DFT results

bare TiN(100), reaction MoCl5 → MoCl4* + Cl* at a full inhibitor layer of ethanol (bound by EtOH → C2H5O* + ½ H2; 6.7 per nm²), 1.78 nm² cell by r2SCAN+rVV10 (remark: an unconfirmed saddle) -> Bader charge of the reacting Ti atom at the transition state 1.96 e, Bader charge of the reacting Mo atom at the transition state 1.76 e, Bader charge of the reacting Cl atom at the transition state -0.67 e